Simulation summary

SrAu2AgZn2 [P-3m1, No. 164] by PBEsol (remark: without LO-TO splitting) => top optical phonon 179 cm⁻¹
strontium hexafluorogermanate [R-3m, No. 166] by PET-MAD-S 1.6 (machine-learned potential) (remark: without LO-TO splitting) => top optical phonon 638 cm⁻¹